{"formula": "elementary step SiH3CH3* → CH3* + SiH3* over the Si termination of Mo3Si(110) covered by an additional 8.9 Si atoms per nm²", "case": "1.35 nm² cell", "xc": "rev-vdW-DF2", "remark": "this method missed its lab check on clean surfaces' barriers; the surface itself rearranges", "activation energy (Ea) relative to the adsorbed reactant state [eV]": 1.38, "reverse activation barrier from the separately adsorbed products [eV]": 2.30, "saddle-point energy with respect to the gaseous reactant [eV]": 0.99}
{"formula": "cyclo[CCCHCHCCHCHCH]* → CHCHCCCHCHCCH* on Rh(100)", "xc": "optB88-vdW//rev-vdW-DF2", "remark": "the same calculation in rev-vdW-DF2 missed its lab check", "activation energy (Ea) relative to the adsorbed reactant state [eV]": 0.92}
{"formula": "HCOOH* → COOH* + H* on Ru(0001) precovered with 2.9 PF3/nm²", "case": "1.02 nm² cell", "xc": "optB88-vdW//rev-vdW-DF2", "remark": "the same calculation in rev-vdW-DF2 missed its lab check on clean surfaces' barriers", "activation energy (Ea) relative to the adsorbed reactant state [eV]": 0.48, "reverse activation barrier from the separately adsorbed products [eV]": 1.00, "coverage-induced shift of the transition-state energy from its clean-surface value, both relative to the gas phase [eV]": -0.02}
{"formula": "decomposition of Al(CH3)2Cl* to Al(CH3)Cl* + CH3* on F-covered Al/Rh-terminated RhAl(110) at 11.9 F/nm²", "case": "1.01 nm² cell", "xc": "optB88-vdW//rev-vdW-DF2", "remark": "the same calculation in rev-vdW-DF2 missed its lab check on clean surfaces' barriers; the surface itself rearranges; the layer rearranges into a higher form than its reference, and a lower one may exist; an adsorbed state may be short-lived; it may split as it lands; the layer has a lower arrangement that the search missed; the saddle has no imaginary mode on a rigid slab; may include a further rebuilding of the surface", "activation energy (Ea) relative to the adsorbed reactant state [eV]": 0.00}
{"formula": "the reaction cyclo[CH2CH2CH2CHCHCH]* → chd* + H* on Al/Ru-terminated RuAl(110)", "case": "chd: 1,3-cyclohexadiene", "xc": "optB88-vdW//rev-vdW-DF2", "remark": "the same calculation in rev-vdW-DF2 missed its lab check", "activation energy (Ea) relative to the adsorbed reactant state [eV]": 0.24}
{"formula": "the reaction CH3C* → CH3* + C* on Ni/Si-terminated NiSi(010) (axes b < a < c)", "xc": "RPBE//rev-vdW-DF2", "remark": "the barrier may be too low, as DFT didn't follow the whole path", "activation energy (Ea) relative to the adsorbed reactant state [eV]": 1.44}
{"formula": "CH3CH2CH3* → CH3CH2CH2* + H* on the Al-terminated NiAl(100) surface", "xc": "rev-vdW-DF2", "remark": "this method missed its lab check", "activation energy (Ea) relative to the adsorbed reactant state [eV]": 0.93, "saddle-point energy with respect to the gaseous reactant [eV]": 0.65}
{"formula": "the reaction CHNH* → HCN* + H* on Al-terminated D023-ZrAl3(110)", "xc": "RPBE//rev-vdW-DF2", "activation energy (Ea) relative to the adsorbed reactant state [eV]": 1.28}
{"formula": "reaction H2* → 2 H* on Al-terminated γ-TiAl(110) precovered with 10.2 CH3 per nm²", "case": "1.37 nm² cell", "xc": "optB88-vdW//rev-vdW-DF2", "remark": "the same calculation in rev-vdW-DF2 missed its lab check on clean surfaces' barriers; the surface itself rearranges; the layer rearranges into a lower form than its reference; the layer has a lower arrangement that the search missed; counts from the reactant's rearranged layer; may include a further rebuilding of the surface", "activation energy (Ea) relative to the adsorbed reactant state [eV]": 1.36, "reverse activation barrier from the separately adsorbed products [eV]": 2.79}
{"formula": "reaction Ir(hfac)(CO)2* → Ir(CF3C(O)CC(CF3)O)(CO)2* + H* on Ir(111) precovered with 5.6 NH per nm²", "case": "1.61 nm² cell, hfac: hexafluoroacetylacetonate", "xc": "RPBE//rev-vdW-DF2", "remark": "the layer rearranges into a lower form than its reference; the layer has a lower arrangement that the search missed; the barrier may be too high, as the path starts above the reactants' lowest state; counts from the reactant's rearranged layer; the top may be too high, as its layer is in a higher form than the reactant's; the search may have missed a lower arrangement of the layer", "activation energy (Ea) relative to the adsorbed reactant state [eV]": 2.75}
{"formula": "reaction Al(iPr-amd)Cl2* → AlCl2* + iPr-amd* on Al/Cu-terminated θ-CuAl2(101)", "case": "iPr-amd: N,N'-diisopropylacetamidinate", "xc": "rev-vdW-DF2", "remark": "this method missed its lab check", "activation energy (Ea) relative to the adsorbed reactant state [eV]": 1.06, "saddle-point energy with respect to the gaseous reactant [eV]": -0.07}
{"formula": "dissociation of adsorbed Si2H6 into SiH3SiH2* and H* on Si-terminated MoSi2(112) (tetragonal phase) bearing 2.4 (CH3)3CN per nm²", "case": "1.65 nm² cell", "xc": "RPBE//rev-vdW-DF2", "remark": "the reactant is unbound in this method, so this means little", "activation energy (Ea) relative to the adsorbed reactant state [eV]": 1.31}
{"formula": "the reaction NiCp(NO)* → Ni(Cp)* + NO* on Al-terminated Ni2Al3(10-11)", "xc": "optB88-vdW//rev-vdW-DF2", "remark": "the same calculation in rev-vdW-DF2 missed its lab check; it probably has a faster way to split; only an estimate, as no saddle converged; further bonds break past the saddle", "activation energy (Ea) relative to the adsorbed reactant state [eV]": 0.36, "saddle-point energy with respect to the gaseous reactant [eV]": -3.11}
{"formula": "CH3CH2OH* → CH3CHOH* + H* on Mo(110) already carrying 5.3 × 10¹⁴ I adatoms/cm²", "case": "1.12 nm² cell", "xc": "r2SCAN+rVV10//rev-vdW-DF2", "remark": "the same calculation in rev-vdW-DF2 missed its lab check on clean surfaces' barriers; the layer rearranges into a higher form than its reference, and a lower one may exist; the barrier may be too high, as the path starts above the reactants' lowest state", "activation energy (Ea) relative to the adsorbed reactant state [eV]": 1.15, "reverse activation barrier from the separately adsorbed products [eV]": 0.77}
{"formula": "the reaction SiH3CH3* → CH3* + SiH3* on Ni-terminated δ-Ni2Si(100) (axes b < a < c) precovered with 5.7 Cl per nm²", "case": "1.05 nm² cell", "xc": "rev-vdW-DF2", "remark": "this method missed its lab check on clean surfaces' barriers; the layer rearranges into a higher form than its reference, and a lower one may exist; the barrier may be too low, as DFT didn't follow the whole path", "activation energy (Ea) relative to the adsorbed reactant state [eV]": 1.35, "reverse activation barrier from the separately adsorbed products [eV]": 1.19, "saddle-point energy with respect to the gaseous reactant [eV]": -0.13}
{"formula": "reaction Hf(MeCp)(NH)* → Hf(MeCp)* + NH* on Hf/N-terminated HfN(100)", "xc": "r2SCAN+rVV10//rev-vdW-DF2", "remark": "the same calculation in rev-vdW-DF2 missed its lab check", "activation energy (Ea) relative to the adsorbed reactant state [eV]": 2.43}
{"formula": "dissociation of adsorbed SiF3CH3 into adsorbed CH3 and SiF3 on Si/Ti-terminated C54-TiSi2(131) (axis setting a < b < c)", "xc": "optB88-vdW//rev-vdW-DF2", "remark": "the same calculation in rev-vdW-DF2 missed its lab check; DFT didn't follow the whole path", "activation energy (Ea) relative to the adsorbed reactant state [eV]": 1.08, "saddle-point energy with respect to the gaseous reactant [eV]": 0.21}
{"formula": "loss of one H atom from adsorbed CH3C(CH3)OH to the Pt(111) surface, leaving CH3C(CH3)O* and H*", "xc": "rev-vdW-DF2", "remark": "this method missed its lab check", "activation energy (Ea) relative to the adsorbed reactant state [eV]": 0.74}
{"formula": "SiHCl3* → SiCl3* + H* over Si-terminated CoSi2(111) in the presence of 1.3 iPr-amd per nm²", "case": "1.49 nm² cell, iPr-amd: N,N'-diisopropylacetamidinate", "xc": "r2SCAN+rVV10//rev-vdW-DF2", "remark": "the same calculation in rev-vdW-DF2 missed its lab check on clean surfaces' barriers", "activation energy (Ea) relative to the adsorbed reactant state [eV]": 0.77, "saddle-point energy with respect to the gaseous reactant [eV]": 0.35}
{"formula": "SiH3CH3* → SiH2CH3* + H* on Ta-precovered, Si-terminated TaSi2(10-12) (17.7 Ta/nm²)", "case": "1.53 nm² cell", "xc": "rev-vdW-DF2", "remark": "this method missed its lab check on clean surfaces' barriers; it may split as it lands; the layer has a lower arrangement that the search missed; further bonds break past the saddle", "activation energy (Ea) relative to the adsorbed reactant state [eV]": 0.30}
{"formula": "reaction SiH3CH3* → CH3* + SiH3* on Si-terminated tetragonal WSi2(112) precovered with 4.8 CH3 per nm²", "case": "1.24 nm² cell", "xc": "rev-vdW-DF2", "remark": "this method missed its lab check on clean surfaces' barriers; the surface itself rearranges; the layer rearranges into a higher form than its reference, and a lower one may exist; DFT didn't follow the whole path; further bonds break past the saddle", "activation energy (Ea) relative to the adsorbed reactant state [eV]": 1.77, "reverse activation barrier from the separately adsorbed products [eV]": 1.00, "saddle-point energy with respect to the gaseous reactant [eV]": 1.55, "coverage-induced shift of the transition-state energy from its clean-surface value, both relative to the gas phase [eV]": 0.66}
{"formula": "the reaction SiH3Cl* → SiH3* + Cl* on Co/Si-terminated CoSi(100) precovered with 4.3 PF3 per nm²", "case": "1.17 nm² cell", "xc": "optB88-vdW//rev-vdW-DF2", "remark": "the same calculation in rev-vdW-DF2 missed its lab check on clean surfaces' barriers; it may split as it lands", "activation energy (Ea) relative to the adsorbed reactant state [eV]": 0.79}
{"formula": "SiClCH3* → CH3* + SiCl* on the Si-terminated HfSi(210) surface (b < c < a)", "xc": "rev-vdW-DF2", "remark": "this method missed its lab check", "activation energy (Ea) relative to the adsorbed reactant state [eV]": 1.22}
{"formula": "the reaction CH2CHCO* → CHCHCO* + H* on Ni(111)", "xc": "optB88-vdW//rev-vdW-DF2", "remark": "the same calculation in rev-vdW-DF2 missed its lab check", "activation energy (Ea) relative to the adsorbed reactant state [eV]": 0.51}